With HSE, we obtain for a Ge vacancy near the SiO2/strained Si0.5Ge0.5(001) interface (in-plane lattice parameter of Si) (3.3 Å into the Si0.5Ge0.5 from interface 2, at a site bonded to 2 Ge + 2 Si) (remark: one site in one model; one charge is only metastable; a nearby site is lower; a lower state of another sort isn't counted; includes a wider rearrangement of the stack; its rebonding leaves an atom further out short of a bond; not converged with the cell's size; this method missed its lab check; includes rebonding) a Franck–Condon (vertical) charge transition level, -1 → -2, above the Si0.5Ge0.5 valence band edge of 0.85 eV and a configuration coordinate displacement ΔQ for the -1/-2 transition of 21.9 amu^½ Å.